Formula, Symmetry, System, Functional, Remark, Result
Pt2In3, -, "(0001) film, about 11 Å thick, with Sn for the outermost In", OFR2, -, work function φ 4.29 eV
MnGaGe, P4/nmm, "In substituting for Ge, 1 in 8", r²SCAN, -, average DOS within approximately ±0.4 eV of the Fermi level 0.438 states/eV per atom; spin polarization near the Fermi level -25.83 %; highest spin moment of any atom 3.505 Bohr magnetons
triclinic Hf2ZrS4Se2, "P1, No. 1", "substitutional Ti impurity at the Zr site, sublattice concentration 1/4", PET-OMat-S+D3(BJ) (machine-learned potential), -, ΔE_sub 0.91 eV
orthorhombic Ti3GaO, "Cmcm, No. 63", -, LDA, -, average DOS within approximately ±0.2 eV of the Fermi level 0.682 states/eV per atom
orthorhombic InGa3AsSb3, "Pmm2, No. 25", "neutral As vacancy, 32-atom host supercell, chemical potentials taken from the elemental phases", HSE, -, formation enthalpy 2.91 eV
Rb2ZrBr6, -, "film, in (111) orientation,, slab thickness of about 12 Å, indexed in the ordered cell, Rb atoms nearest the surface replaced with Cs", r²SCAN, -, conduction band minimum below the vacuum level 3.23 eV
rhombohedral Sc4PdAu2Ga, "R-3m, No. 166", "neutral Sc-on-Pd antisite defect, 32-atom host supercell, chemical potentials taken from the elemental phases", MACE-MPA-0 (machine-learned potential), -, formation enthalpy 2.23 eV
tetragonal SrCo2GeP, "I4mm, No. 107", "substitutional Pb impurity at the Ge site, sublattice concentration 1/5", GGA-PBEsol, -, average DOS within approximately ±0.4 eV of the Fermi level 0.615 states/eV per atom
pyroxene SrCoGe2O6, -, -, PET-OMat-S (machine-learned potential), -, incompressibility 93 GPa
orthorhombic Ga4NPAs2, "Amm2, No. 38", "substitutional Sb impurity at the As site, sublattice concentration 1/8", GGA-PBEsol, -, average DOS within approximately ±0.4 eV of the Fermi level 0.144 states/eV per atom
orthorhombic YAlC(110) surface, "Cmcm, No. 63", 6.5 Å slab, r²SCAN, -, average DOS within approximately ±0.2 eV of the Fermi level 0.294 states/eV per atom
titanite-type CaGe2O5, C2/c, "Co substituting for Ge (6-fold site), 1 in 8", WC, -, total spin moment per cell 1 Bohr magnetons; highest spin moment of any atom 0.600 Bohr magnetons
hexagonal Sr2Pd6Cu3Ag, "P-6m2, No. 187", -, BEEF-vdW, -, average DOS within approximately ±0.4 eV of the Fermi level 0.446 states/eV per atom; formation energy referenced to the P6/mmm phases of SrPd3Cu2 and SrPd3Ag2 10.01 meV per atom
tetragonal CaAg2Zn2, "I4/mmm, No. 139", "substitutional Au impurity at the Ag site, sublattice concentration 1/10", r²SCAN, -, "lattice parameter along the a axis 4.221 angstrom; unit-cell parameter c 11.19 angstrom; ⟨d_NN⟩ (dopant site, 8-fold coordination) 2.812 angstrom; volume change per atom -0.123 %"
monoclinic Pd4Pt2CoAl2, "Cm, No. 8", -, GGA-PBEsol, -, ΔH_f -0.54 eV atom⁻¹
monoclinic LiH3SO, "C2/m, No. 12", -, MACE-MPA-0+D3(BJ) (machine-learned potential), doubtful: the cell and its end members may not have kept one structure, formation energy referenced to the C2/m phases of LiH3O2 and LiH3S2 98.42 meV per atom